Simulation summary

crystal	symmetry	case	method	remark	electronic density of states near the Fermi level (within about 0.2 eV) [states/eV per atom]
Ru2CoCuAl2	P4/mmm	(110) face, 8.2 Å film	SG4	-	1.050
La3Ag4Sn2Ge2	C2/m	(110) face, 6.5 Å film	r²SCAN	-	0.745
Au4InSnSb2	I4/mmm	(100) face, 11.3 Å film	MS-B86bl	doubtful	0.437
Sc6Te2Se	C2/m	-	r²SCAN	-	0.719